[LAK on r²SCAN geometries] low-density amorphous InGaZnO₄ (5.53 g/cm³), Ga atom (bonded to 5 O at 1.85 to 2.14 Å), defect-free, quenched sample 3 (remark: such values missed their lab check; a learned potential made the glass): ⁷¹Ga quadrupole coupling C_Q (eQV_zz/h) = 10.6 MHz
[r²SCAN+rVV10] KTaO₃ perovskite, (001) film at 0% biaxial strain, space group Pm-3m (remark: not checked against measurements): deformation energy vs. the unstressed lattice = 0.0 meV per formula unit, average in-plane stress (tensile positive) = 0.0 GPa
[r²SCAN+rVV10] amorphous Si3N4 with 4.3 NH2 and 4.3 NH per nm², etch step (*N)2(*NH)Si(NH2) + H2O(g) → (*N)(*NH)Si(NH2)(OH) + *NH (H2O breaking the Si-N back bond (to *N)), at the Si that starts bonded to N at 1.71, N at 1.71, N at 1.81 and N at 1.85 Å, whose 1.85 Å bond breaks, 1.16 nm² cell (remark: not checked against measurements; its edge-sharing tetrahedra may be unusually reactive; one patch of a glass that a learned potential made; one site of one small amorphous model; the surface is metastable, as it has a lower form): reaction energy ΔE_r (product relative to isolated reactants) = -2.01 eV
[RPBE] Co at the [11̄00](112̄1) STGB in hcp Ru (tilt axis [11̄00], boundary plane (112̄1)), one solute atom per 0.84 nm² (remark: the same calculation in r2SCAN missed its lab check): E_seg,min (from a bulk Ru substitutional site, negative if bound) = -0.24 eV
[scalar-relativistic LDA] isolated neutral Si–Tl atom pair, lowest electronic state found, head-on collision, by centre-of-mass energy (remark: not checked against measurements; lacks spin-orbit coupling, which matters here): minimum internuclear distance at a collision energy of 1 eV = 1.866 angstrom, minimum internuclear distance at a collision energy of 3 eV = 1.761 angstrom, minimum internuclear distance at a collision energy of 10 eV = 1.569 angstrom, minimum internuclear distance at a collision energy of 30 eV = 1.336 angstrom, minimum internuclear distance at a collision energy of 100 eV = 1.063 angstrom
[HSE06] wurtzite AlN, point defect Ru_{Al}, net spin 2 μB at charge -1 and 3 μB at charge -2 (remark: the spin is unsure; a lower electronic state was found; the carrier changes its orbital on the way; such barriers missed their lab check, and real ones can be far lower): ΔE_b for electron capture, q = -1 (classical, from potential energy curves along the configuration coordinate) = 0.02 eV, Marcus electron-capture barrier, q = -1 = 0.02 eV, nonradiative hole capture barrier in the Marcus approximation, charge state -2 before capture = 2.43 eV
[RPBE//r²SCAN+rVV10] fluorinated β-Ga2O3(010), with 11.6 F per nm², reaction Ga(acnac)2* + F* → Ga vacancy + GaF(acnac)2(g) (acnac = 4-iminopent-2-en-2-olate) at a top Ga atom (originally bonded to 3 F and 2 O), 1.37 nm² cell (remark: not checked against measurements; a state may be metastable; the surface is metastable, as it has a lower form): energy change on desorption of the etch product = 1.08 eV
[harmonic transition-state theory on r²SCAN+rVV10//rev-vdW-DF2] reaction Mo((CH3)3CN)2Cl2* → Mo((CH3)3CN)Cl2* + (CH3)3CN* on Mo(110) (remark: the same calculation in rev-vdW-DF2 missed its lab check on barriers; a bond is so stretched that an adsorbate may be little more than its pieces; the barrier may be far too high, as the path may not begin at the reactant's lowest pose; it probably has a faster way to split; further bonds break past the saddle): log10 of the reverse reaction rate per site in s⁻¹ at unit coverages and 300 °C = 1.4
[rev-vdW-DF2] the reaction CH3OH* → CH3O* + H* on Ni(111): length of the breaking O-H bond in the transition state = 1.31 angstrom, ν_imag of the transition state (magnitude, slab frozen) = 1272 cm^-1, transition-state net Bader charge of the adsorbate = -0.29 e, ΔZPE‡ (forward) = -0.22 eV
[HSE06] the Σ3 (22-1)/(001)[1-10] asymmetric tilt grain boundary in diamond-cubic Ge (remark: not checked against measurements; may not be converged): work of separation per unit area = 1.76 J m-2
[r²SCAN] monoclinic ZrO₂, point defect Znᵢ: QTAIM charge of the Zn atom with the defect in the +2 charge state = 1.24 e, QTAIM charge of the Zn atom with the defect in the 0 charge state = 0.48 e
[r²SCAN on r²SCAN+rVV10 geometries] a-HfO₂ (6.7 OH/nm²), surface O atom (bonded to 2 Hf, and to O of the adsorbate; 2.2 Å below the adsorbate-free surface's top heavy atom) beside adsorbed atomic O, coverage 0.84 per nm² (remark: one small patch, and a learned potential made the glass; a bond of the surface opens; less sure, as electrons probably drifted into a level that the hole pulls down): Bader charge on core-ionised O, counting the hole's positive charge = -0.40 e
[r²SCAN+rVV10 on r²SCAN geometries] interstitial Ru in amorphous Si₃N₄, charge +2, Fermi level at mid-gap, mean over cells' lowest sites (remark: not checked against measurements; a learned potential made the glass; the guest binds to a flaw of the glass in some cells): solution energy referenced to bulk Ru = 3.80 eV, dissolution energy with respect to a free Ru atom = -2.87 eV
[B2GP-PLYP-D3(BJ)//ωB97X-D3(BJ)] gas-phase dissociative electron attachment e⁻ + ZnCl(StBu) → Zn(StBu)⁻ + Cl (remark: not checked against measurements): thermochemical reaction threshold ΔE(0 K) = 2.80 eV
[scalar-relativistic r²SCAN] isolated neutral V–As atom pair, lowest electronic state found, relative to the separate atoms (remark: not checked against measurements; r2SCAN's free V atom has a configuration that isn't the lowest in CCSD(T)): E_int at R = 1.5 Å = 9.446 eV, E_int at R = 1.6 Å = 4.867 eV, E_int at R = 1.8 Å = -0.214 eV, E_int at R = 2 Å = -2.073 eV
[r²SCAN] substitutional Ni on the Ru site at the Σ3 (112)[11̄0] symmetric tilt grain boundary of CsCl-type RuAl, substituting for Ru 1.3 Å from the boundary plane, one solute atom per 0.87 nm² (remark: not checked against measurements; the host has moments that may be an artifact): impurity segregation energy with respect to a substitutional lattice site in bulk RuAl (negative if bound) = 0.00 eV
[ωB97X-D3(BJ)] gaseous MgH(NMe2)⁻, doublet, anion of: (dimethylamido)hydridomagnesium: zero-point energy E_ZP = 2.302 eV
[r²SCAN+rVV10] polar orthorhombic (Pca21) HfO2 with uncompensated vacancies on 1.56% of the O sites, (001) film at +2% biaxial strain, Hf32O63 cell, uniform polarization reversal with the polar and spacer layers swapping roles (remark: not checked against measurements): energy difference between the reversed and initial states at fixed dopant positions = 10.1 meV per formula unit, spontaneous polarisation along c, taken as half the switched charge = 47.3 μC/cm2
[transition-state theory on r²SCAN+rVV10 (no better than guessing on published processes)] bare Ru(0001) surface versus an amorphous Si₃N₄ surface with 4.3 NH₂ per nm² and 4.3 NH per nm², initial uptake of bis(ethylcyclopentadienyl)ruthenium after the inhibitor diethyl sulfide (100 Pa; a full layer wherever it stays), precursor at 10 Pa (remark: this method missed its lab check on sticking probabilities; first steps on ideal surfaces, not a film's selectivity; one patch of a glass that a learned potential made; the slab has a lower form; this approach missed its lab check on selectivity; uptake on Ru(0001) is rough; uptake on Si3N4 is rough): log10 of the uptake rate ratio of Ru(0001) to Si₃N₄ at 150 °C = 13.7, log10 of the uptake rate ratio of Ru(0001) to Si₃N₄ at 250 °C = 11.0, log10 of the uptake rate ratio of Ru(0001) to Si₃N₄ at 350 °C = 9.3
[ωB97M-V//ωB97X-D3(BJ)] gas-phase dissociation GeCl2(NMe3)⁺ → GeCl2⁺ + NMe3 (remark: not checked against measurements): E_diss at 0 K = 3.05 eV
[ωB97M-V//r²SCAN+rVV10] α-AlF3(11-20), reaction Al(hfac)* + 2 F* → Al vacancy + AlF2(hfac)(g) at a top Al atom (originally bonded to 5 F), 1.39 nm² cell (remark: not checked against measurements): energy change on desorption of the etch product = 4.44 eV
[optB88-vdW//rev-vdW-DF2] the reaction CpH* → (Cp)* + H* on Si-terminated MnP-type RhSi(011) (axes b < a < c) (remark: the same calculation in rev-vdW-DF2 missed its lab check): E_a from the adsorbed reactant = 1.15 eV, E_TS relative to the gas-phase reactant = -0.60 eV
[r²SCAN on r²SCAN+rVV10 geometries] densified amorphous SiO2, reaction Si-O + H2O → Si-OH + H-O of one molecule with one Si-O bond, at one 1.61 Å bond picked as typical, with the attacked Si bonded to 4 O, and the leaving O to 2 Si at an angle of 143° to the bond (remark: the same calculation in r2SCAN+rVV10 missed its lab check on reaction energies; the glass is a bond-switching model): reaction energy relative to the gas-phase molecule and the pristine glass (negative = exothermic) = 1.13 eV
[binary-encounter-Bethe (BEB) theory on Hartree-Fock orbitals with an ωB97M-V threshold] gaseous BHMe2, name: dimethylborane (remark: not checked against measurements): total electron-impact ionization cross section at 12 eV = 0.0815 Å², total electron-impact ionization cross section at 15 eV = 0.688 Å², total electron-impact ionization cross section at 20 eV = 2.65 Å², total electron-impact ionization cross section at 30 eV = 5.50 Å², total electron-impact ionization cross section at 50 eV = 7.78 Å², total electron-impact ionization cross section at 70 eV = 8.23 Å²